Formula & Space group & Case & Method & Theoretical band-gap energy [eV] \\
\hline
Ba2ZrS2Te2 & I4/mmm & +3% uniaxial strain along [001], other dimensions held & hybrid DFT (HSE06) & 0.67 \\